DFT-PBEsol gives Pt5PdCu6 [P2/m] a formation energy of -0.1 eV/atom.
DFT-HSE06 predicts that PdTa₂V₆ [Immm] has a formation energy of -0.1 eV/atom.
r2SCAN+rVV10 gives NbSn₂ [I4/mcm] (remark: doubtful: it includes the strain energy of another functional's geometry) a formation energy of -0.1 eV/atom.
DFT-HSE06 predicts that NaCaP [F-43m] has a formation energy of -0.9 eV/atom.